Within rev-vdW-DF2 with HSE06 band edges, O replacing Se (O_Se) in α-arsenic selenide (occupying the 4e lattice site, which has 2 arsenic nearest neighbours at 2.41 Å on average, with atoms exchanged with the pure elemental phases) (remark: a lower state may be missing; not checked against measurements) is found to have a formation energy (EF = Eg/2) of -1.50 eV and a defect charge state q (EF at midgap) of 0.00 e.

gaseous W(SiMe3)F5 (name: pentafluoro(trimethylsilyl)tungsten) was studied in ωB97M-V//ωB97X-D3(BJ), where its W 5d character of the orbital vacated on vertical ionization equals 36 %, its Si 3p character of the orbital vacated on vertical ionization equals 20 %, its F 2p character of the orbital vacated on vertical ionization equals 16 %, its C 2p character of the orbital vacated on vertical ionization equals 10 %, its W 6s character of the orbital vacated on vertical ionization equals 7 % and its H 1s character of the orbital vacated on vertical ionization equals 5 %.

Within rev-vdW-DF2//r²SCAN+rVV10, the reaction BH3(g) → BH2* + H* (dissociative adsorption) at the two atoms of one dimer (bare Si and bare Si) on otherwise Br-passivated Si(001)-2×1 surface (slab model with a 2.36 nm² lateral cell) (remark: r2SCAN+rVV10 missed its lab check on barriers; a higher saddle may lie on the way; the saddle covers only a later part of the step) is found to have an Ea (relative to the path's starting point) of 0.03 eV, a relative energy of the transition state (zero = separated reactants) of -2.02 eV and a backward reaction barrier of 0.07 eV.

the 180° domain wall on the (10-10) plane in wurtzite Al0.917B0.083N (zigzag inversion domain boundary (IDB*), single random configuration of 216 sites) was studied in r²SCAN+rVV10, where its mean Al bond length inside a domain equals 1.884 Å, its mean B bond length inside a domain equals 1.661 Å, its avg. Al bond length, DW region equals 1.877 Å and its avg. B bond length, DW region equals 1.650 Å.

A freestanding 0.43-nm-thick (100)-oriented thin film of nickel monoaluminide (NiAl) (space group Pm-3m) (atomic layers: 3, termination: Al on both faces) was studied in PBEsol on rescaled r²SCAN geometries (remark: this method missed its lab check on elements' work functions), where its work function equals 4.17 eV.

Within r²SCAN+rVV10, the 180° domain wall on (010) in polar orthorhombic (Pca21) Hf0.944Si0.056O2 (tetragonal distortion pattern preserved across the wall, polar layers aligned, single random configuration of 216 sites) (remark: not checked against measurements; the walls aren't all flat; a lower form on the path isn't counted) is found to have a domain-wall energy of 134 mJ/m² and a mean barrier for the wall to move one step, held flat (with oxygen staying in its cation tetrahedron) of 71 mJ/m².

Within r²SCAN+rVV10//rev-vdW-DF2, the surface dissociation step C2H4(ad) → 2 CH2(ad) on molybdenum(110) (remark: not checked against measurements) is found to have a surface reaction energy ΔE, each adsorbate in its own cell of -0.20 eV.

Within rev-vdW-DF2, the splitting of cyclo[C(CH2CH3)(SiI2)CHCHCHCH] into cyclo[C(CH2CH3)(SiI)CHCHCHCH] and atomic iodine on silicon-terminated IrSi(011) (all species adsorbed, axes b < a < c) (remark: not checked against measurements) is found to have a surface reaction energy ΔE, each adsorbate in its own cell of -0.08 eV.

Within r²SCAN on r²SCAN+rVV10 geometries, a surface O atom (bonded to Si, and to W of the adsorbate; 0.4 Å below the adsorbate-free surface's top heavy atom) beside the adsorbed product of the step O-H* + O-W(NtBu)2(NMe2)* → (O)2W(NtBu)2* + HNMe2 (earlier: W(NtBu)2(NMe2)2 binds at O-H and loses NMe2 as HNMe2) on amorphous SiO2 with 4.1 OH per nm² (coverage 0.69 per nm²) (remark: one small patch, and a learned potential made the glass; the surface is metastable, as it has a lower form; the product may have lower forms) is found to have a Bader charge on O in the ground state of -1.42 e and a final-state partial charge on O from Bader analysis, including the charge of the core hole of -0.82 e.

Within optB88-vdW//rev-vdW-DF2, O2 adsorbed on O-precovered Rh(211) with 16.9 O atoms per nm² (slab area 1.07 × 10⁻¹⁴ cm² per cell) (remark: the same calculation in rev-vdW-DF2 missed its lab check on clean surfaces; the surface itself rearranges; the layer rearranges into a higher form than its reference, and a lower one may exist; an adsorbed state may be short-lived; it may split as it lands; the layer has a lower arrangement that the search missed; may include a further rebuilding of the surface; the layer is metastable) is found to have a ΔE_ads relative to the clean surface (positive = weaker adsorption) of 0.38 eV.

Within HSE06 on r²SCAN geometries, an O atom (bonded to 2 In and 1 Ga; 2.73 Å from the defect) at an O vacancy holding two H (charge 0; as two H on metals; the missing O was bonded to 1 In, 1 Ga and 1 Zn; nearest metals Ga at 1.7 Å, Zn at 1.8 Å, In at 2.7 Å, Zn at 2.8 Å and In at 3.5 Å) in a-InGaZnO4 (low density, 5.24 g/cc) (remark: such values missed their lab check; a learned potential made the glass) is found to have a nuclear quadrupole coupling constant C_Q of ¹⁷O of 4.71 MHz.

Within rev-vdW-DF2, WO* dissociation to W* and O* on the W(110) surface is found to have a stretched W-O bond length in the TS geometry (bond breaking) of 2.03 Å, a magnitude of the imaginary frequency at the transition state in the rigid-slab approximation of 39 cm⁻¹, a q_ads(TS), net Bader charge of -0.85 e and a zero-point energy correction to the forward activation energy of -0.02 eV.

Within r²SCAN-D4/SMD//B3LYP-D4 with 12 explicit outer waters, the acid dissociation [SeO2(OH)2] ⇌ [SeO3(OH)]⁻ + H⁺ in water (remark: the same calculation in ωB97M-V/SMD missed its lab check; the method's mean absolute error on like measurements is 2.6 log units; a structure keeps a stray imaginary mode; a species often fell apart among outer waters) is found to have a dissociation constant (pKa, 25 °C) of -3.3.

o-HfO2 (Pca2₁, polar) ((001) thin film under -3% epitaxial strain, equal biaxial, single-domain, Cartesian 1 along the longest lattice vector, 3 along +P with fluorite as the zero of polarization) was studied in r2SCAN (remark: not checked against measurements), where its piezoelectric constant e33 equals -0.32 C m⁻², its piezoelectric constant e31 equals -0.78 C m⁻², its piezoelectric constant e32 equals -1.55 C m⁻², its piezoelectric constant e15 equals 0.00 C m⁻² and its piezoelectric constant e24 equals 0.84 C m⁻².

Within r2SCAN, an In atom (bonded to 5 O; 3.77 Å from the defect) at interstitial H (charge -1; as H on metal; nearest metals Zn at 1.7 Å, Zn at 1.7 Å, Ga at 2.6 Å, Zn at 2.7 Å and Ga at 3.0 Å) in amorphous In-Ga-Zn oxide (In:Ga:Zn = 1:3:6) (remark: not checked against measurements; a learned potential made the glass; usually not the lowest form at this charge; without the cell's charged background, about 0.2 eV higher per unit of positive charge; with the core hole its sign may differ) is found to have an initial-state In 1s core-level binding energy shift relative to the In average in the defect-free film of 0.11 eV and a defect-induced initial-state shift in the In 1s binding energy of the same atom of 0.06 eV.

W replacing Si (W_Si) in 4H-silicon carbide (1×10²⁰ cm⁻³ neutral defects on silicon k sites in 4H, 2 unpaired spins each) was studied in r²SCAN + T-matrix and Boltzmann transport (remark: this method missed its lab check; leaves out scattering by the defect's spin or reorientation), where its κ_lat perpendicular to c at 300 K equals 142 W/(m·K) and its lattice contribution to the thermal conductivity in the c direction at 300 K equals 122 W/(m·K).

Within transition-state theory on optB88-vdW//r²SCAN+rVV10, TaCl5 adsorbed on a full inhibitor layer of butanethiol (bound by BuSH → C4H9S* + ½ H2; 6.1 per nm²) on bare Cu(111) surface (1.48 nm² of surface per supercell) (remark: not checked against measurements; with estimated vibrations) is found to have a log10 of the molecular desorption rate constant in s⁻¹ at 250 °C of 11.7 and a log10 of the molecular desorption rate constant in s⁻¹ at 400 °C of 12.8.

phosphorus-doped SiGe (F-43m) with a dopant concentration of 7.3×10²⁰ atoms/cm³ (3.12% of the germanium replaced) (ordered alloy, periodic dopants in charge state q = 0, undoped lattice parameters from r2SCAN, w/o SOC) was studied in TASK on r²SCAN geometries (remark: not checked against measurements), where its impurity scattering potential for electrons (rms matrix element times cell volume) at q = 0.57 Å⁻¹ and 0.04 eV from the conduction band edge equals 9 eV Å³.

Within scalar-relativistic CCSD(T), an isolated neutral Se–In atom pair (lowest electronic state found, head-on collision, vs. center-of-mass energy) (remark: not checked against measurements) is found to have a r_min at 1000 eV of 0.659 Å and a r_min at 3000 eV of 0.4679 Å.

acetic acid (CH3COOH) on pristine RuO2(110) (coverage 0.85 per nm², reacted: split into C2H3O2 (on Ru) and H (on O), 1 O-H bond opened) was studied in r²SCAN+rVV10 (remark: this method missed its lab check; the slab's magnetism is unchecked; the slab's magnetism is probably much exaggerated; other products may be lower), where its reactive adsorption energy E_ads vs. gas-phase adsorbate (more negative = stronger binding) equals -2.93 eV.

Within HSE06 at r²SCAN's lattice, a defect pair of H in an interstitial position and H in an interstitial position (H_i–H_i) in carbon (C) (space group Fd-3m) (charge 0, C3v symmetry, local vibrational mode: the 3rd highest of 3, a bend or wag of H across its bond to C, 2-fold degenerate) is found to have a harmonic vibrational frequency of 1894 cm⁻¹.

Within HSE06 (partly with r²SCAN force constants) + T-matrix and Boltzmann transport, Sb replacing B (Sb_B) in zincblende boron phosphide (charge state +1, 1 unpaired electron, free-carrier scattering neglected, defect concentration 1 × 10²⁰ cm⁻³) (remark: the same calculation in r2SCAN missed its lab check on dopants that give free carriers; leaves out scattering by the defect's spin or reorientation; from a small supercell, whose images affect the defect strongly) is found to have a mean phonon-defect scattering rate τ⁻¹ at 1.5 THz from the force-constant perturbation VK alone of 0.13 ns⁻¹, a mean phonon-defect scattering rate τ⁻¹ at 2 THz from the force-constant perturbation VK alone of 0.45 ns⁻¹, a mean phonon-defect scattering rate τ⁻¹ at 3 THz from the force-constant perturbation VK alone of 3.0 ns⁻¹, a mean phonon-defect scattering rate τ⁻¹ at 4 THz from the force-constant perturbation VK alone of 25 ns⁻¹, a mean phonon-defect scattering rate τ⁻¹ at 6 THz from the force-constant perturbation VK alone of 100 ns⁻¹ and a mean phonon-defect scattering rate τ⁻¹ at 8 THz from the force-constant perturbation VK alone of 120 ns⁻¹.

Within scalar-relativistic PBE0, an isolated neutral Ca–Cs atom pair (lowest-energy state found, with respect to the isolated atoms) (remark: not checked against measurements) is found to have an interatomic potential at 0.25 Å of 11135.7 eV, an interatomic potential at 0.3 Å of 7191.9 eV, an interatomic potential at 0.35 Å of 4860.6 eV, an interatomic potential at 0.4 Å of 3426.1 eV, an interatomic potential at 0.45 Å of 2499.7 eV and an interatomic potential at 0.5 Å of 1865.1 eV.

Within HSE06, O-deficient, N-doped tetragonal Hf0.5Zr0.5O2 (P42/nmc) with 9.38% N on anion sites and 4.69% compensating vacancies on O sites (zero pressure, one Hf16Zr16O55N6 SQS) (remark: the same calculation in r2SCAN+rVV10 missed its lab check) is found to have an orientationally averaged static dielectric constant, clamped cell of 36.5, a lowest principal static dielectric constant at constant strain of 22.6, an intermediate principal static dielectric constant (strain-clamped) of 34.9 and a maximum principal value of the clamped static dielectric tensor (constant strain) of 52.0.